Computed values

When the tetragonal HfSiS(001)/cubic BaO(100) interface is calculated with r2SCAN+rVV10 with HSE06 band edges (remark: this method failed a lab check: a barrier's change between two metals on one substrate), the electron barrier is 2.55 eV and the hole barrier is 0.679 eV. We ran r2SCAN+rVV10 with HSE06 band edges on orthorhombic MoO<sub>3</sub>(100) with a monoclinic Ta<sub>2</sub>O<sub>5</sub>(110) overlayer and found that its valence offset (film less substrate) is 2.30 eV and its conduction offset (film less substrate) is 3.78 eV. We ran r2SCAN+rVV10 with HSE06 band edges on Pm-3n Mo3Si(100) on Fm-3m SrS(100) (remark: this method failed a lab check: a barrier's change between two metals on one substrate) and found that its electron barrier is 0.553 eV and its hole barrier is 2.86 eV. We ran r2SCAN+rVV10 with HSE06 band edges on single-layer InSe contacted by VS<sub>2</sub> (remark: this method failed a lab check: a barrier's change between two contacts, against spectra) and found that its electron barrier is 1.35 eV and its hole barrier is 1.06 eV. We ran r2SCAN+rVV10 on orthorhombic BiInO<sub>3</sub>(110) covered by cubic BaSnO<sub>3</sub>(100) and found that its work of separation is 1.30 J/m², its shortest distance across is 2.00 Å and its interface dipole is -0.231 eV. When rhombohedral KPrS<sub>2</sub>(0001) with a cubic KCl(100) overlayer, coincidence cell 3 is calculated with r2SCAN+rVV10 with HSE06 band edges (remark: 4f levels left out), the valence offset (film less substrate) is -2.86 eV and the conduction offset (film less substrate) is 0.661 eV. We ran r2SCAN+rVV10 with HSE06 band edges on tetragonal CuGaSe<sub>2</sub>(110) with a cubic ZnS(110) overlayer and found that its valence offset (film less substrate) is -1.26 eV and its conduction offset (film less substrate) is 0.784 eV. When CdTe/MgSe0.0625Te0.9375 on CdTe(110) is calculated with HSE06 + SOC, the electron barrier from the first layer into the second is 0.822 eV, the hole barrier from the first layer into the second is 0.663 eV, the computed first layer's gap is 1.27 eV and the computed second layer's gap is 2.75 eV. We ran r2SCAN+rVV10 with HSE06 band edges on rhombohedral Bi<sub>2</sub>Se<sub>3</sub>(0001) with a rhombohedral AlF<sub>3</sub>(01-12) overlayer and found that its valence offset (film less substrate) is -7.58 eV and its conduction offset (film less substrate) is 2.94 eV. We ran r2SCAN on silica (P6<sub>1</sub>, #169) and found that its strain at the best match to 4H-SiC(0001) that keeps its symmetry is 13.8 %, its smallest cell that fits 4H-SiC(0001) within 2% is 131 Å², its strain at the best simple match to 4H-SiC(0001) that keeps its symmetry is 13.8 % and its strain at the best simple match to 4H-SiC(0001) is 13.8 %. We ran r2SCAN on AlGaCu<sub>2</sub>O<sub>4</sub> (P2/m, #10) and found that its formation energy is -1.89 eV per atom. We ran r2SCAN+rVV10 with HSE06 band edges on cubic BP(110) with a SiC(110) (F-43m) overlayer and found that its valence offset (film less substrate) is -1.66 eV and its conduction offset (film less substrate) is -1.39 eV. We ran r2SCAN+rVV10 on La(111) on CaF2(110) (fluorite structure) (remark: this method failed a lab check: a work of adhesion's change between two substrates) and found that its work of separation is 0.750 J/m², its work of adhesion (at most twice the metal's surface energy) is 0.754 J/m² and its contact angle is 96.6 degrees. When ScTi3V4W4B8C4 (Pmm2) is calculated with r2SCAN, the formation energy is -0.74 eV per atom. We ran r2SCAN+rVV10 with HSE06 band edges on tetragonal BaWO<sub>4</sub>(001) with a tetragonal SnO(001) overlayer and found that its valence offset (film less substrate) is 3.90 eV and its conduction offset (film less substrate) is -2.08 eV. When cubic AlP(110) covered by rhombohedral LaCuO<sub>3</sub>(10-14) is calculated with r2SCAN+rVV10, the shortest distance across is 1.63 Å and the interface dipole is 0.960 eV. When rhombohedral Al<sub>2</sub>O<sub>3</sub>(0001) covered by rhombohedral PdCoO<sub>2</sub>(01-15), coincidence cell 2 is calculated with r2SCAN+rVV10, the shortest distance across is 1.82 Å and the interface dipole is 0.150 eV. We ran r2SCAN+rVV10 with HSE06 band edges on the hexagonal MnAs(10-10)/cubic CaSe(100) interface (remark: this method failed a lab check: a barrier's change between two metals on one substrate) and found that its electron barrier is 1.96 eV and its hole barrier is 0.891 eV. When cubic CsF(100) covered by cubic MgO(100) is calculated with r2SCAN+rVV10, the work of separation is 0.457 J/m², the shortest distance across is 2.24 Å and the interface dipole is 2.56 eV. We ran r2SCAN+rVV10 on Pmmn Cu3Ge(100) on P42/mnm MgSb2O6(101) (remark: this method failed a lab check: work of separation) and found that its work of separation is 1.05 J/m². When the Pb/SiO<sub>2</sub> interface is calculated with r2SCAN with HSE06 band edges (remark: a learned potential made the glass; doubtful), the hole barrier is 5.42 eV. When the junction between β-Al<sub>0.75</sub>In<sub>0.25</sub>GaO<sub>3</sub> and β-(Al<sub>0.375</sub>Ga<sub>0.625</sub>)<sub>2</sub>O<sub>3</sub>, pseudomorphic on β-Ga<sub>2</sub>O<sub>3</sub>(−201) is calculated with a dielectric-dependent hybrid + SOC, the electron barrier from the first layer into the second is 0.0446 eV, the computed first layer's gap is 5.53 eV and the computed second layer's gap is 5.73 eV. When In3Hf4O12 (R3) is calculated with PBEsol, the density is 8.91 g/cm³, the energy above competing phases is 117 meV/atom and the states at Fermi level is 0.24 per eV per atom. When P4/nmm LaOBr(001) on R3m GeTe(11-20) is calculated with r2SCAN+rVV10, the work of separation is 0.300 J/m², the shortest distance across is 3.46 Å and the interface dipole is 0.0240 eV. We ran r2SCAN+rVV10 with HSE06 band edges on single-layer ZrS<sub>3</sub> contacted by NiTe<sub>2</sub> (remark: this method failed a lab check: a barrier's change between two contacts, against spectra) and found that its electron barrier is 0.224 eV and its hole barrier is 1.80 eV. When cubic CdS(110) with a cubic AlAs(110) overlayer is calculated with r2SCAN+rVV10 with HSE06 band edges, the valence offset (film less substrate) is 0.916 eV and the conduction offset (film less substrate) is 0.786 eV. When I4/mmm In(110) on P63mc PbI2(0001) [4H polytype] is calculated with r2SCAN+rVV10, the shortest distance across is 3.71 Å and the interface dipole is 0.111 eV. We ran r2SCAN+rVV10 on Pm-3m ScAl3(100) on Fm-3m MgO(100) and found that its shortest distance across is 2.16 Å and its interface dipole is 3.31 eV. We ran HSE06 + SOC on the junction between InGaN (12.5% In) and GaN, pseudomorphic on GaN(0001) and found that its electron barrier from the first layer into the second is 0.340 eV, its computed first layer's gap is 2.75 eV and its computed second layer's gap is 3.22 eV. We ran r2SCAN+rVV10 on single-layer SnSe contacted by PdTe<sub>2</sub> and found that its unrelaxed work of separation is 0.417 J/m², its spacing is 3.14 Å, its work function of the contact is 4.81 eV and its change of vacuum level on adding the sheet is -0.354 eV. When Pa2SnO2 (I4/mmm) is calculated with r2SCAN, the formation energy is -2.43 eV per atom. We ran HSE06 + SOC on the junction between In<sub>0.875</sub>Ga<sub>0.125</sub>As<sub>0.875</sub>Sb<sub>0.125</sub> and Al<sub>0.5625</sub>Ga<sub>0.4375</sub>As<sub>0.4375</sub>Sb<sub>0.5625</sub>, pseudomorphic on InP(001) and found that its electron barrier from the first layer into the second is 1.19 eV, its hole barrier from the first layer into the second is 0.0682 eV, its computed first layer's gap is 0.195 eV and its computed second layer's gap is 1.45 eV.